DFT results

Compound  Symmetry  Case  Method  Remark  Result
Al2AsP  P-4m2  holes  HSE06+SOC  -  Seebeck coefficient (1e+18 cm⁻³ doping, 300 K) 508 μV K⁻¹; Seebeck coefficient (1e+19 cm⁻³ doping, 300 K) 317 μV K⁻¹; Seebeck coefficient (1e+20 cm⁻³ doping, 300 K) 156 μV K⁻¹; Seebeck coefficient (1e+21 cm⁻³ doping, 300 K) 56 μV K⁻¹
LiReO2F4  P-421m  electrons  HSE06+SOC  The electrons are so heavy that they may hop rather than move in bands, which the calculation assumes  largest ratio of power factor to scattering time at 300 K 8.1 ×10¹⁰ W/(m K² s); largest ratio of power factor to scattering time at 600 K 9.6 ×10¹⁰ W/(m K² s); largest ratio of power factor to scattering time at 900 K 9.5 ×10¹⁰ W/(m K² s)
bcc K  -  -  r²SCAN  -  energy below which phonons contribute half of the electrical resistivity at 77 K 8.4 meV
Ca2P2Se6  P21/c  -  r²SCAN  -  mean on-site interatomic force constant (IFC) for Ca 49 N/m; mean on-site interatomic force constant (IFC) for P 308 N/m; mean on-site interatomic force constant (IFC) for Se 117 N/m